Calculated properties

Si₃Se₄ (Pbam, orthorhombic), -1.6% uniaxial strain parallel to [010] | DFT-r2SCAN | cell length a: 7.997 Å | lattice parameter b: 10.50 Å | cell parameter along the c axis: 3.618 Å | mass per unit volume: 4.373 g cm⁻³ | nearest-neighbor distance averaged over all atoms: 2.469 Å | d_min(Si–first shell): 2.454 Å
SrPdO₃ (C2/m, monoclinic), -1% isotropic strain within the (010) plane | DFT-r2SCAN | cell length a: 9.577 Å | lattice parameter b: 5.471 Å | cell parameter along the c axis: 5.282 Å | mass per unit volume: 5.998 g cm⁻³ | nearest-neighbor distance averaged over all atoms: 2.099 Å | d_min(Pd–first shell): 1.993 Å